{"formula": "cubic Ba3GeO", "sg": "Pm-3m, no. 221", "case": "temperature: 300, bands: hse06", "xc": "Boltzmann transport at a constant relaxation time (r2SCAN's bands fitted to HSE06's, with spin-orbit coupling)", "undoped Seebeck coefficient at room temperature [uV/K]": -10}
{"formula": "tetragonal LaScPd2BiSb", "sg": "P-4m2, no. 115", "case": "temperature: 300, bands: hse06", "xc": "Boltzmann transport at a constant relaxation time (r2SCAN's bands fitted to HSE06's, with spin-orbit coupling)", "undoped Seebeck coefficient at room temperature [uV/K]": 27}
{"formula": "tetragonal ordered Sn0.75Ge0.25", "sg": "I-42d, no. 122", "case": "temperature: 300, bands: hse06", "xc": "Boltzmann transport at a constant relaxation time (r2SCAN's bands fitted to HSE06's, with spin-orbit coupling)", "undoped Seebeck coefficient at room temperature [uV/K]": -80}